First-principles data

Crystal & Space group & Functional & Field gradient Vzz (B) [×10²¹ V/m²] & Field gradient's asymmetry (B) & Quadrupole coupling size (B) [MHz] & Highest NQR line (B) [MHz] \\
\hline
Fe$_{5}$Mn$_{2}$SiB$_{2}$ & P4/mbm & r²SCAN & -0.35 & 0.11 & 0.344 & 0.172 \\